DFT results

According to DFT-PBEsol, AgInTe2 (space group I-42m) (remark: doubtful) has a static dielectric constant of 14.2. Measurements on AgInTe2 (I-42d) find a static permittivity of 16.1 (298 K). At the DFT-r2SCAN level, VMoN (space group P4/nmm) shows a formation energy of -0.75 eV/atom.